First-principles data

Task: estimate the r²SCAN, against HSE06's band edges result for interstitial P in MgHgSi2P4 (I-4).
Answer: defect's donor level, below the conduction-band bottom 0.85 eV, defect's acceptor level, above the valence-band top 1.58 eV and defect's deepest level, from the nearer band edge 0.85 eV